According to PBEsol, the (110) surface of HfRhCuAl (F-43m) (6.6 Å film) has a computed bandgap of 0.0 eV.
At the PBEsol level, the neutral cobalt vacancy (next to 4 Co and 4 Fe) in Fe-Co compound Fe₃Co₄ (R3m) (28-atom cell) shows an electronic DOS in a window of about ±0.4 eV centered on the Fermi energy of 1.032 states/eV per atom, a spin polarization around the Fermi energy of -60.62 %, a cell spin magnetic moment of 56.52 Bohr magnetons and a max. atomic spin moment m_s of 2.682 Bohr magnetons.
At the r²SCAN level, neutral rhodium on the manganese site in Zr-Mn-Rh compound ZrMnRh₂ (P4/mmm) (32-atom cell) (remark: not the ground state) shows an electronic DOS in a window of about ±0.4 eV centered on the Fermi energy of 0.409 states/eV per atom, a spin polarization around the Fermi energy of -0.93 % and a cell spin magnetic moment of 33.72 Bohr magnetons.
At the r2SCAN+SOC level, neutral carbon on the nitrogen site (next to 5 Nb and 1 Ta) in Ta₂Nb₄CN₅ (C2/m) (36-atom cell) shows an electronic DOS in a window of about ±0.4 eV centered on the Fermi energy of 0.294 states/eV per atom.
At the mBEEF level, PdNi₂Si₂ (palladium nickel silicide) (P4/mbm) shows a formation energy from the elements of -0.5 eV atom⁻¹.
According to r²SCAN, a neutral interstitial hydrogen atom in Mg-Rh-Ni-In compound MgRhNiIn (F4̄3m) (32-atom cell, from the pure elements) has a defect formation enthalpy ΔH_f of 0.3 eV.
According to r²SCAN, a neutral Ru-on-Mo antisite in Nb2MoRu (P4/mmm) (32-atom cell) has an electronic DOS in a window of about ±0.4 eV centered on the Fermi energy of 0.567 states/eV per atom.
According to LDA, antimony substituting for tin in tetragonal SnO (25% Sb) has an electronic DOS in a window of about ±0.4 eV centered on the Fermi energy of 0.227 states/eV per atom.
According to PBEsol, H substituting for O (site 3 of 4) in BaTeO4 (P21/c) (1 in 32) has a computed HOMO-LUMO energy gap ΔE_HL of 0.480 eV.
At the r²SCAN level, the neutral tungsten vacancy in V-W compound V₂W (I4/mmm) (27-atom cell) shows an average outward displacement of the defect's nearest neighbors of -0.082 angstrom and a largest displacement of a host atom of 0.082 angstrom.
According to rev-vdW-DF2, a slab cut parallel to the (001) plane of Sc-Ir-Ga compound Sc₃Ir₂Ga₄ (about 14 Å thick (on the ordered crystal's own axes)) has an electronic DOS in a window of about ±0.2 eV centered on the Fermi energy of 0.582 states/eV per atom.
At the r²SCAN level, the (100) surface plane of Hf₂AlSi₂ (hafnium aluminum silicide) (Immm) (3.8 Å film) (remark: doubtful: the cells may differ in a second way, such as a distortion that only some of them made, so their differences needn't come from the stated change) shows a surface energy γ of 1.8 J m-2.
According to r²SCAN, the (110) surface plane of CoGaGe (cobalt gallium germanide) (F4̄3m) (11.8 Å film) has a vacuum work function of 4.7 eV.
According to r²SCAN, the (112̄0) surface plane of Co-Ag-Cu compound Co₂AgCu (R3m) (5.2 Å film) has a surface energy γ of 1.6 J m-2.
According to LDA, platinum substituting for silver (next to 12 Ag) in Au-Ag compound AuAg₇ (Fm3̄m) (1 in 28) (remark: doubtful: it includes the strain energy of another functional's geometry) has a substitutional energy of 0.0 eV.
At the r²SCAN level, the neutral tin vacancy (13-fold site) in Nb-Ru-Sn compound Nb₂Ru₃Sn₂ (R3m) (28-atom cell, from the pure elements) shows a defect formation enthalpy ΔH_f of 4.4 eV.
According to PBEsol, silicon substituting for germanium (next to 6 Fe and 3 Mn) in MnFeGe (manganese iron germanide) (P31m) (1 in 9) has an electronic DOS in a window of about ±0.4 eV centered on the Fermi energy of 0.837 states/eV per atom, a spin polarization around the Fermi energy of -4.69 %, a cell spin magnetic moment of 39.99 Bohr magnetons and a max. atomic spin moment m_s of 2.907 Bohr magnetons.
At the rVV10 level, Al₅GaTe₆ (aluminum gallium telluride) (Cm) (remark: doubtful: it relaxed to a cell whose proportions differ from the given one's by over 8%) shows a formation energy from the elements of -0.4 eV atom⁻¹.
According to r²SCAN, the (112̄0) surface plane of Mg-Pd-Cu compound Mg₆Pd₂Cu (P3̄m1) (4.6 Å film) has a surface energy γ of 0.8 J m-2.
At the HSE06 level, the (010) surface plane of Rb₂Pd₃S₄ (rubidium palladium sulfide) (Fddd) (8.0 Å film) shows a computed bandgap of 0.0 eV.
According to PBEsol, lead substituting for germanium in inverse Heusler Mn₂CoGe (F4̄3m) (1 in 8) (remark: doubtful) has a cell spin magnetic moment of 24.01 Bohr magnetons and a max. atomic spin moment m_s of 2.754 Bohr magnetons.
At the r²SCAN level, neutral copper on the gallium site in Hf-Cu-Ga-Al compound HfCuGaAl (Pmmm) (32-atom cell, from the pure elements) shows a defect formation enthalpy ΔH_f of 0.9 eV.
According to PBEsol, copper substituting for palladium in Pd₃AuSn₂Sb₆ (palladium gold tin antimonide) (R3̄) (1 in 6) has an electronic DOS in a window of about ±0.4 eV centered on the Fermi energy of 0.447 states/eV per atom.
According to r²SCAN, the neutral gold vacancy in LaAu₂Ge₂ (lanthanum gold germanide) (I4/mmm) (25-atom cell) has an electronic DOS in a window of about ±0.4 eV centered on the Fermi energy of 0.311 states/eV per atom.